formula, symmetry, functional, maximum phonon wavenumber [cm-1], highest Γ-point LO phonon wavenumber [cm-1], phonon band centre [cm-1], TD derived from the average phonon frequency [K], max. phononic bandgap width [cm-1], ZPE [meV per atom]
orthorhombic BaSc2S4, #62, r²SCAN, 379, 379, 202, 387, 0, 37.5